Calculated properties

Crystal  System  Functional  Remark  Result
the aqueous oxidation of the Ge-Si bond of Ge(OH)F2-SiH3 (a cluster model of SiGe) by peracetic acid  3 further explicit waters, etchant at 1 mol/L, an alternative to the lowest path found, multistep oxidation  r2SCAN-D4/SMD//B3LYP-D4  this method missed its lab check; rough, as a constrained structure stands in for a saddle; ωB97M-V's barriers for Ge and SiGe are far above those from measured etch rates  ΔG‡(25 °C, largest rise from reactants or any earlier minimum) 38.6 kJ mol⁻¹
the aqueous oxidation of the Si-Ge bond of SiH3-GeH3 (a cluster model of SiGe) by peracetic acid with HF  3 further explicit waters, etchant at 1 mol/L, its parts already together, one-step oxidation  ωB97M-V/SMD//B3LYP-D4  this method missed its lab check; ωB97M-V's barriers for Ge and SiGe are far above those from measured etch rates  ΔG‡(25 °C, largest rise from reactants or any earlier minimum) 118.4 kJ mol⁻¹; log₁₀(k_TST/s⁻¹) per bond (25 °C, [preassociated etchant] = 1 M) -8.0
Ti-N scission by HBr at an oxidized Ti nitride surface (aqueous, cluster model Ti(OH)3-NHTi(OH)3)  microsolvated by 3 additional H2O, c(preassociated etchant) = 1 mol/L, entering ligand first adds to the metal center  PBE0-D3(BJ)/SMD//B3LYP-D4  this method missed its lab check; rough, as its top isn't a saddle; the metal has fewer neighbors than in many solids, so may react far more easily than its film; the metal may hold too few waters; ωB97M-V's barriers on metals are below measured ones; forms with a further bridge, which can be much lower, were left out  ΔG‡(25 °C, largest rise from reactants or any earlier minimum) 26.7 kJ mol⁻¹; log₁₀(k_TST/s⁻¹) per bond (25 °C, [preassociated etchant] = 1 M) 8.1
reaction Ge(OH)2F-GeH3 + HF2⁻ (Ge-Ge cleavage, aqueous, Ge cluster model)  microsolvated by 3 extra waters, 1 mol/L etchant, associative route  PBE0-D3(BJ)/SMD//B3LYP-D4  this method missed its lab check; B3LYP-D4 and ωB97M-V disagree, so the saddle may be misplaced; ωB97M-V's barriers for Ge and SiGe are far above those from measured etch rates  ΔG‡(25 °C, largest rise from reactants or any earlier minimum) 140.8 kJ mol⁻¹; log10 of the Eyring rate constant per bond (s⁻¹) at 25 °C and 1 M etchant -11.9
aqueous Nb-O scission with H3PO4 as the etching species (NbO(OH)2-ONbO(OH)2 cluster for Nb2O5)  pathway with the entering group first bound to the metal, at 1 M etchant with 3 more explicit waters  r2SCAN-D4/SMD//B3LYP-D4  this method missed its lab check; the metal has fewer neighbors than in many solids, so may react far more easily than its film; the metal may hold too few waters; ωB97M-V's barriers on metals are below measured ones; forms with a further bridge, which can be much lower, were left out  ΔG‡(25 °C, largest rise from reactants or any earlier minimum) 33.0 kJ mol⁻¹; log10 of the Eyring rate constant per bond (s⁻¹) at 25 °C and 1 M etchant 7.0
aqueous Si-N bond cleavage of SiF2-NH in the SiF2NH(SiH2NH) ring (silicon nitride cluster model) by water  extra explicit H2O: 3, medium: pure water, mechanism: associative  ωB97M-V/C-PCM//B3LYP-D4  this method missed its lab check; ωB97M-V's Si-N barriers are far below those from measured etch rates  ΔG‡(25 °C, largest rise from reactants or any earlier minimum) 34.1 kJ mol⁻¹; log10(k_Eyring/s⁻¹) per bond at 25 °C in pure water 6.8
the aqueous cleavage of the Ti-O bond of Ti(OSiH3)2(OH)-OSiH3 (a cluster model of a silicate of Ti) by H3PO4  3 further explicit waters, etchant at 1 mol/L, an alternative to the lowest path found, a path on which the metal first binds the new group  PBE0-D3(BJ)/SMD//B3LYP-D4  this method missed its lab check; rough, as a constrained structure stands in for a saddle; the metal has fewer neighbors than in many solids, so may react far more easily than its film; the metal may hold too few waters; ωB97M-V's barriers on metals are below measured ones; forms with a further bridge, which can be much lower, were left out  ΔG‡(25 °C, largest rise from reactants or any earlier minimum) 36.8 kJ mol⁻¹
the aqueous cleavage of the Si-H bond of SiH(GeH3)2-H (a cluster model of SiGe) by HF with H3O⁺  3 further explicit waters, etchant at 1 mol/L, its parts already together, direct path with no adduct  r2SCAN-D4/SMD//B3LYP-D4  this method missed its lab check  ΔG‡(25 °C, largest rise from reactants or any earlier minimum) 89.7 kJ mol⁻¹; log₁₀(k_TST/s⁻¹) per bond (25 °C, [preassociated etchant] = 1 M) -2.9
the aqueous oxidation of the Si-Si bond of Si(OH)3-Si(SiH3)(GeH3)2 (a cluster model of SiGe) by HO2⁻  3 further explicit waters, etchant at 1 mol/L, multistep oxidation  ωB97M-V/SMD//B3LYP-D4  this method missed its lab check  ΔG‡(25 °C, largest rise from reactants or any earlier minimum) 35.0 kJ mol⁻¹; log10 of the Eyring rate constant per bond (s⁻¹) at 25 °C and 1 M etchant 6.7; log10 of the dilute-limit bimolecular TST rate constant per bond in M⁻¹ s⁻¹ at 25 °C 9.9
the aqueous cleavage of the Ge-H bond of GeH2(SiH3)-H (a cluster model of SiGe) by HF2⁻ with NH4⁺  3 further explicit waters, etchant at 1 mol/L, its parts already together, direct path with no adduct  r2SCAN-D4/SMD//B3LYP-D4  this method missed its lab check; ωB97M-V's barriers for Ge and SiGe are far above those from measured etch rates  ΔG‡(25 °C, largest rise from reactants or any earlier minimum) 119.7 kJ mol⁻¹; log₁₀(k_TST/s⁻¹) per bond (25 °C, [preassociated etchant] = 1 M) -8.2
aqueous acid attack by H3O⁺ on cluster-modeled SiO2 (Si(OSiH3)(OH)2-OSiH3) with hydrolytic Si-O bond rupture  6 extra explicit H2O, [etchant] = 1 M, associative alternative to the lowest pathway found  PBE0-D3(BJ)/SMD//B3LYP-D4  this method missed its lab check; probably too high, as the hydronium must stay beside the bond  ΔG‡(25 °C, largest rise from reactants or any earlier minimum) 81.6 kJ mol⁻¹
reaction of the HF2⁻ anion with Si(OH)3–OSi(OSiH3)3 (model compound for SiO2) that cleaves the Si–O linkage in water  microsolvated by 3 extra waters, 1 mol/L etchant, associative route  r2SCAN-D4/SMD//B3LYP-D4  this method missed its lab check  ΔG‡(25 °C, largest rise from reactants or any earlier minimum) 39.6 kJ mol⁻¹; log10 of the Eyring rate constant per bond (s⁻¹) at 25 °C and 1 M etchant 5.8
aqueous Si–N cleavage of the Si(NHSiH3)3-NH2 cluster model of SiN_x with water as the reactant and H3PO4 as the promoter  3 extra explicit H2O, [etchant] = 1 M, associative alternative to the lowest pathway found  LC-ωPBE-D3(BJ)/SMD//B3LYP-D4  this method missed its lab check; ωB97M-V's Si-N barriers are far below those from measured etch rates  ΔG‡(25 °C, largest rise from reactants or any earlier minimum) 36.2 kJ mol⁻¹
the aqueous cleavage of the Si-N bond of SiF3-N(CH3)SiH3 (a cluster model of SiCN) by water  3 further explicit waters, in pure water, an alternative to the lowest path found, associative path  r2SCAN-D4/SMD//B3LYP-D4  this method missed its lab check; rough, as a constrained structure stands in for a saddle; the vibrations don't confirm a saddle; a structure keeps a stray imaginary mode; ωB97M-V's Si-N barriers are far below those from measured etch rates  ΔG‡(25 °C, largest rise from reactants or any earlier minimum) 38.6 kJ mol⁻¹
the aqueous cleavage of the Si-N bond of Si(OH)3-NH2 (a cluster model of silicon nitride) by HF  1 further explicit water, etchant at 1 mol/L, associative path  DLPNO-CCSD(T)/CBS//B3LYP-D4 plus ωB97M-V/SMD solvation  this method missed its lab check; another of the molecules may react from a side branch more easily; ωB97M-V's Si-N barriers are far below those from measured etch rates  ΔG‡(25 °C, largest rise from reactants or any earlier minimum) 39.8 kJ mol⁻¹; log10 of the Eyring rate constant per bond (s⁻¹) at 25 °C and 1 M etchant 5.8
aqueous Si-O scission with H3PO4 as the etching species (Si(OH)3-OSi(OH)3 cluster for SiO2)  microsolvated by 4 extra waters, 1 mol/L etchant, associative route  LC-ωPBE-D3(BJ)/SMD//B3LYP-D4  this method missed its lab check  ΔG‡(25 °C, largest rise from reactants or any earlier minimum) 68.2 kJ mol⁻¹; log10 of the Eyring rate constant per bond (s⁻¹) at 25 °C and 1 M etchant 0.8
Ge–Ge oxidation in Ge(OH)3–GeH3 (Ge cluster model) by ClO⁻(aq)  etchant conc. 1 M, single-step oxidation, 3 added explicit H₂O  r2SCAN-D4/SMD//B3LYP-D4  this method missed its lab check; only the oxidant's O transfer was searched, and its Cl transfer may be much faster; ωB97M-V's barriers for Ge and SiGe are far above those from measured etch rates  ΔG‡(25 °C, largest rise from reactants or any earlier minimum) 36.9 kJ mol⁻¹; log10 of the Eyring rate constant per bond (s⁻¹) at 25 °C and 1 M etchant 6.3
aqueous Al-N scission with H3PO4 as the etching species (Al(OH)2(H2O)-NH2 cluster for AlN)  pathway with the entering group first bound to the metal, at 1 M etchant with 3 more explicit waters  LC-ωPBE-D3(BJ)/SMD//B3LYP-D4  this method missed its lab check; the metal has fewer neighbors than in many solids, so may react far more easily than its film; the metal may hold too few waters; ωB97M-V's barriers on metals are below measured ones  ΔG‡(25 °C, largest rise from reactants or any earlier minimum) 44.7 kJ mol⁻¹; log10 of the Eyring rate constant per bond (s⁻¹) at 25 °C and 1 M etchant 5.0
aqueous cleavage of the Si-H bond of Si-H on the dimer of a nine-atom cage cut from Si(100) and capped with H (a cluster model of silicon) by F⁻ with NH4⁺  3 additional explicit water molecules, 1 M preassociated etchant, direct pathway without an adduct, not the lowest pathway found  PBE0-D3(BJ)/SMD//B3LYP-D4  this method missed its lab check  ΔG‡(25 °C, largest rise from reactants or any earlier minimum) 118.9 kJ mol⁻¹
Si(NH2)2(OH)-NHSiH3 + H2O reaction in aqueous solution (Si–N cleavage, silicon nitride cluster model)  no added explicit waters, c(etchant) = 1 mol dm⁻³, via an associative pathway  PBE0-D3(BJ)/SMD//B3LYP-D4  this method missed its lab check; probably overstates the barrier, as another protonated group would leave first; ωB97M-V's Si-N barriers are far below those from measured etch rates  ΔG‡(25 °C, largest rise from reactants or any earlier minimum) 90.8 kJ mol⁻¹; log10(k_Eyring/s⁻¹) per bond at 25 °C in pure water -3.1
aqueous-phase reaction of HF2⁻ with SiH(SiH3)2-SiH3 (Si cluster model) that breaks the Si-Si bond  no further explicit waters, etchant at 1 mol/L, an alternative to the lowest path found, associative path  LC-ωPBE-D3(BJ)/SMD//B3LYP-D4  this method missed its lab check; with so few waters the barrier may be far off  ΔG‡(25 °C, largest rise from reactants or any earlier minimum) 109.2 kJ mol⁻¹
Ge-O bond breaking by H2O in the water-solvated Ge(OH)3-OGe(OH)3 cluster model of GeO2  neat H₂O, 2 added explicit H₂O, associative route other than the lowest-lying one located  ωB97M-V/SMD//B3LYP-D4  this method missed its lab check  ΔG‡(25 °C, largest rise from reactants or any earlier minimum) 59.5 kJ mol⁻¹
cleavage of the Al–O bond of the aluminum silicate cluster model Al(OH)2(H2O)-OSi(OH)3 by OH⁻ in water  hydrolysis reaction, 3 additional explicit waters, etchant concentration 1 mol/L  PBE0-D3(BJ)/SMD//B3LYP-D4  this method missed its lab check; the metal has fewer neighbors than in many solids, so may react far more easily than its film; the metal may hold too few waters; ωB97M-V's barriers on metals are below measured ones; forms with a further bridge, which can be much lower, were left out  ΔG‡(25 °C, largest rise from reactants or any earlier minimum) 58.6 kJ mol⁻¹; log10 of the Eyring rate constant per bond (s⁻¹) at 25 °C and 1 M etchant 2.5
the aqueous oxidation of the Si-H bond of SiH(SiH3)F-H (a cluster model of silicon) by peracetic acid  3 further explicit waters, etchant at 1 mol/L, multistep oxidation  PBE0-D3(BJ)/SMD//B3LYP-D4  this method missed its lab check  ΔG‡(25 °C, largest rise from reactants or any earlier minimum) 69.5 kJ mol⁻¹; log10 of the Eyring rate constant per bond (s⁻¹) at 25 °C and 1 M etchant 0.6
aqueous cleavage of the Si-H bond of Si(OSiH3)2(SiH3)-H (a cluster model of silicon's native oxide) by acid hydrolysis with H3O⁺  microsolvated by 3 additional H2O, c(etchant) = 1 mol/L, direct path without an adduct  ωB97M-V/SMD//B3LYP-D4  this method missed its lab check; probably too high, as the hydronium must stay beside the bond  ΔG‡(25 °C, largest rise from reactants or any earlier minimum) 122.6 kJ mol⁻¹; log10 of the Eyring rate constant per bond (s⁻¹) at 25 °C and 1 M etchant -8.7; log10 of the dilute-limit bimolecular TST rate constant per bond in M⁻¹ s⁻¹ at 25 °C -8.7
HF attack on SiH(OH)2-H with Si–H cleavage in water  microsolvated by 3 extra waters, 1 mol/L etchant, associative route  PBE0-D3(BJ)/SMD//B3LYP-D4  this method missed its lab check  ΔG‡(25 °C, largest rise from reactants or any earlier minimum) 59.8 kJ mol⁻¹; log10 of the Eyring rate constant per bond (s⁻¹) at 25 °C and 1 M etchant 2.3
Si-C bond of SiF3-C2H5 cleaved by water in aqueous solution (a cluster model of an as-made or plasma-treated low-k film)  extra explicit H2O: 3, medium: pure water, mechanism: associative  DLPNO-CCSD(T)/CBS//B3LYP-D4 plus ωB97M-V/SMD solvation  this method missed its lab check  ΔG‡(25 °C, largest rise from reactants or any earlier minimum) 161.7 kJ mol⁻¹; log10(k_Eyring/s⁻¹) per bond at 25 °C in pure water -15.5
aqueous cleavage of the In-O bond of In(OH)2(H2O)-OZn(OH)(H2O)2 (a cluster model of an oxide of In, Ga, Zn or Sn, such as IGZO or ITO) by water  hydrolysis pathway, in pure water, 3 extra water molecules treated explicitly  PBE0-D3(BJ)/SMD//B3LYP-D4  this method missed its lab check; the metal has fewer neighbors than in many solids, so may react far more easily than its film; the metal may hold too few waters; ωB97M-V's barriers on metals are below measured ones; forms with a further bridge, which can be much lower, were left out  ΔG‡(25 °C, largest rise from reactants or any earlier minimum) 41.2 kJ mol⁻¹; log10(k_Eyring/s⁻¹) per bond at 25 °C in pure water 5.6
the aqueous cleavage of the Sn-O bond of Sn(CH3)2(OH)-OSn(OH)2CH3 (a cluster model of a tin-oxo resist) by HF with H3O⁺  3 further explicit waters, etchant at 1 mol/L, its parts already together, a path on which the metal first binds the new group  LC-ωPBE-D3(BJ)/SMD//B3LYP-D4  this method missed its lab check; a lower path may exist; the metal has fewer neighbors than in many solids, so may react far more easily than its film; the metal may hold too few waters; ωB97M-V's barriers on metals are below measured ones; forms with a further bridge, which can be much lower, were left out  ΔG‡(25 °C, largest rise from reactants or any earlier minimum) 36.6 kJ mol⁻¹; log₁₀(k_TST/s⁻¹) per bond (25 °C, [preassociated etchant] = 1 M) 6.4
aqueous Si–H oxidation of SiH3-H with ClO⁻ as the oxidizing agent  alternative to the lowest reaction path found, via single-step oxidation, 3 extra explicit waters, c(etchant) = 1 mol/L  LC-ωPBE-D3(BJ)/SMD//B3LYP-D4  this method missed its lab check; only the oxidant's O transfer was searched, and its Cl transfer may be much faster  ΔG‡(25 °C, largest rise from reactants or any earlier minimum) 124.8 kJ mol⁻¹
Si–Si bond scission in SiHF2-SiH3 (Si cluster model) by aqueous F⁻ in the presence of NH4⁺  3 additional explicit water molecules, 1 M preassociated etchant, associative pathway  PBE0-D3(BJ)/SMD//B3LYP-D4  this method missed its lab check  overall free-energy barrier ΔG‡ (25 °C, largest climb from the reactants or any earlier minimum, even an off-pathway one) 78.0 kJ mol⁻¹; log₁₀(k_TST/s⁻¹) per bond (25 °C, [preassociated etchant] = 1 M) -0.9
aqueous-phase scission of the germanium–oxygen bond in Ge(OGeH3)2(OH)-OGeH3 (a molecular model for GeO2) by the F⁻ ion  microsolvated by 3 extra waters, 1 mol/L etchant, associative route  ωB97M-V/SMD//B3LYP-D4  this method missed its lab check  ΔG‡(25 °C, largest rise from reactants or any earlier minimum) 72.4 kJ mol⁻¹; log10 of the Eyring rate constant per bond (s⁻¹) at 25 °C and 1 M etchant 0.1; log10 of the dilute-limit bimolecular TST rate constant per bond in M⁻¹ s⁻¹ at 25 °C 0.1